Calculated properties

bare Cu(111) versus amorphous SiO2 with 4.1 OH per nm², initial uptake of MoCl5 after the inhibitor acetylacetone (enol) (100 Pa; a layer with a one-molecule gap in each cell wherever it stays), precursor at 10 Pa by transition-state theory on r2SCAN+rVV10 (no better than guessing on published processes) (remark: this method missed its lab check on sticking probabilities; first steps on ideal surfaces, not a film's selectivity; one patch of a glass that a learned potential made; the slab has a lower form; this approach missed its lab check on selectivity; uptake on Cu(111) may be too high; uptake on SiO2 may be too low) -> base-10 logarithm of the uptake rate on Cu(111) relative to SiO2 at 250 °C 1.0, base-10 logarithm of the uptake rate on Cu(111) relative to SiO2 at 400 °C 1.8, base-10 logarithm of the uptake rate on Cu(111) relative to SiO2 at 550 °C 2.2